Computed values

Within vdW-DF-cx, SiSn (P3m1) (+2.4% biaxial strain in the (10-10) plane, other dimensions held) is found to have a density of states within about 0.2 eV of the Fermi level of 0.189 states/eV per atom.
TaNbPt2 (C2/m, No. 12) (+1.6% biaxial strain in the (001) plane) was studied in DFT (r2SCAN), where its density of states within about 0.2 eV of the Fermi level equals 0.802 states/eV per atom, its energy relative to the unstrained cell equals 12.04 meV/atom and its mean in-plane stress, positive in tension equals 7.130 GPa.
Within TM, CaMgSb (I4/mmm, No. 139) is found to have a density of states within about 0.2 eV of the Fermi level of 0.257 states/eV per atom.
CrB4 (Immm, No. 71) was studied in DFT (LDA), where its density of states within about 0.2 eV of the Fermi level equals 0.098 states/eV per atom.
Within DFT (r2SCAN), TaAu (P4/nmm, No. 129) (on the lattice of TaPt) is found to have a density of states within about 0.2 eV of the Fermi level of 0.936 states/eV per atom and a mean Fermi velocity of 3.070 10⁵ m/s.
Within r2SCAN+rVV10, 3R-TaS2 (R3m) is found to have a density of states within about 0.2 eV of the Fermi level of 0.748 states/eV per atom and a mean Fermi velocity of 2.692 10⁵ m/s.
HfZr3P2 (I4mm, No. 107) was studied in sX-LDA, where its density of states within about 0.2 eV of the Fermi level equals 0.476 states/eV per atom.
TiIrPdCu (F-43m, No. 216) was studied in r2SCAN+SOC, where its density of states within about 0.2 eV of the Fermi level equals 0.306 states/eV per atom and its mean Fermi velocity equals 3.825 10⁵ m/s.
Within optB88-vdW, SrMgAg2Zn2 (P-3m1, No. 164) is found to have a density of states within about 0.2 eV of the Fermi level of 0.417 states/eV per atom.
Ta2Se (P4/nmm, No. 129) (+3% biaxial strain in the (001) plane, other dimensions held) was studied in DFT (r2SCAN), where its density of states within about 0.2 eV of the Fermi level equals 0.532 states/eV per atom.
TaNi (P4/mmm, No. 123) (on the lattice of TaPd) was studied in DFT-PBEsol, where its density of states within about 0.2 eV of the Fermi level equals 0.998 states/eV per atom, its mean Fermi velocity equals 4.089 10⁵ m/s, its largest spin moment on one atom equals 0.000 μB, its Drude plasma energy (mean over directions) equals 5.877 eV, its Drude plasma energy (in the basal plane) equals 6.056 eV and its Drude plasma energy (along c) equals 5.503 eV.
Within hybrid DFT (HSE06), YScB4 (P6/mmm, No. 191) is found to have a density of states within about 0.2 eV of the Fermi level of 0.228 states/eV per atom, a shear modulus (Hill average) of 189.3 GPa, a Young's modulus (Hill average) of 423.0 GPa, an elastic constant C11 of 456.1 GPa, an elastic constant C12 of 42.29 GPa and an elastic constant C13 of 68.20 GPa.
LuTiSi (P4/nmm) (on the lattice of LuTiGe) was studied in DFT (r2SCAN), where its density of states within about 0.2 eV of the Fermi level equals 0.791 states/eV per atom, its Drude plasma energy (mean over directions) equals 2.674 eV, its Drude plasma energy (in the basal plane) equals 2.964 eV, its Drude plasma energy (along c) equals 1.972 eV, its resistivity times mean free path, ρλ (mean over directions) equals 20.86 10⁻¹⁶ Ω m² and its resistivity times mean free path, ρλ (in the basal plane) equals 17.10 10⁻¹⁶ Ω m².
SrAlF6 (Fm-3m, No. 225) (+2.4% biaxial strain in the (001) plane) was studied in PBEsol+D3(BJ), where its density of states within about 0.2 eV of the Fermi level equals 1.685 states/eV per atom, its energy relative to the unstrained cell equals 7.379 meV/atom and its mean in-plane stress, positive in tension equals 2.821 GPa.
NbWHfC3 (P3m1, No. 156) was studied in rev-vdW-DF2, where its density of states within about 0.2 eV of the Fermi level equals 0.462 states/eV per atom.
Sc2GeSi2 (P4/mbm) was studied in r2SCAN+rVV10 (remark: doubtful), where its density of states within about 0.2 eV of the Fermi level equals 0.392 states/eV per atom.
Sc2TiN3 (P-3m1, No. 164) was studied in hybrid DFT (HSE06), where its density of states within about 0.2 eV of the Fermi level equals 0.173 states/eV per atom.
L12 NbRu3 (Pm-3m, No. 221) was studied in rMS-RPBEl, where its density of states within about 0.2 eV of the Fermi level equals 1.052 states/eV per atom and its mean Fermi velocity equals 5.028 10⁵ m/s.
Ti3Pb (Cmcm, No. 63) was studied in optB86b-vdW, where its density of states within about 0.2 eV of the Fermi level equals 1.050 states/eV per atom.
Within DFT (r2SCAN), NbZn2Mg (P4/mmm, No. 123) (on the lattice of NbZn2Al) is found to have a density of states within about 0.2 eV of the Fermi level of 0.402 states/eV per atom, a mean Fermi velocity of 4.660 10⁵ m/s, a Drude plasma energy (mean over directions) of 4.388 eV, a Drude plasma energy (in the basal plane) of 4.516 eV, a Drude plasma energy (along c) of 4.122 eV and a resistivity times mean free path, ρλ (mean over directions) of 15.06 10⁻¹⁶ Ω m².
V2InN (P6_3/mmc, No. 194) was studied in DFT (r2SCAN), where its density of states within about 0.2 eV of the Fermi level equals 0.745 states/eV per atom.
SnGe2C (R3m, No. 160) (-2% biaxial strain in the (0001) plane) was studied in hybrid DFT (HSE06), where its density of states within about 0.2 eV of the Fermi level equals 0.021 states/eV per atom.
Gd3Te2Se (P-3m1, No. 164) was studied in hybrid DFT (HSE06) (remark: not the ground state), where its density of states within about 0.2 eV of the Fermi level equals 0.408 states/eV per atom, its spin polarisation near the Fermi level equals 29.54 %, its shear modulus (Hill average) equals 30.25 GPa, its Young's modulus (Hill average) equals 78.89 GPa, its elastic constant C11 equals 106.8 GPa and its elastic constant C12 equals 36.38 GPa.
Within MS0, HfRu2Si2 (I4/mmm, No. 139) is found to have a density of states within about 0.2 eV of the Fermi level of 0.294 states/eV per atom.
Au5InGe (P4/mmm, No. 123) was studied in DFT (LDA), where its density of states within about 0.2 eV of the Fermi level equals 0.346 states/eV per atom.
In3Al2N4As (R3m, No. 160) (-3% biaxial strain in the (10-10) plane, other dimensions held) was studied in WC, where its density of states within about 0.2 eV of the Fermi level equals 0.049 states/eV per atom.
Ta2WB4 (Immm, No. 71) was studied in DFT-PBEsol, where its density of states within about 0.2 eV of the Fermi level equals 0.307 states/eV per atom, its shear modulus (Hill average) equals 210.4 GPa, its Young's modulus (Hill average) equals 517.8 GPa, its Poisson's ratio (Hill average) equals 0.230, its longitudinal speed of sound in a polycrystal equals 6.558 km/s and its transverse speed of sound in a polycrystal equals 3.882 km/s.
TiNb2RuN4 (Pmm2, No. 25) was studied in DFT (r2SCAN), where its density of states within about 0.2 eV of the Fermi level equals 0.341 states/eV per atom.
Within SCAN, Ti2MoNi (Fm-3m, No. 225) is found to have a density of states within about 0.2 eV of the Fermi level of 0.473 states/eV per atom and a mean Fermi velocity of 3.410 10⁵ m/s.
MoAu6Al (P4/mmm, No. 123) was studied in rev-vdW-DF2 (remark: not the ground state; doubtful: the run may have ended in a false, metastable or unconverged electronic or spin state), where its density of states within about 0.2 eV of the Fermi level equals 0.913 states/eV per atom and its largest spin moment on one atom equals 0.000 μB.
NbZn2Ga (P4/mmm) (-2.25% uniaxial strain along [100], other dimensions held) was studied in DFT-PBEsol, where its density of states within about 0.2 eV of the Fermi level equals 0.210 states/eV per atom, its mean Fermi velocity equals 7.556 10⁵ m/s, its energy relative to the unstrained cell equals 6.102 meV/atom and its uniaxial stress, positive in tension equals -5.999 GPa.
Within DFT (r2SCAN), CoNi3Pd2 (P3m1, No. 156) is found to have a density of states within about 0.2 eV of the Fermi level of 0.996 states/eV per atom, a spin polarisation near the Fermi level of -65.05 % and a largest spin moment on one atom of 2.025 μB.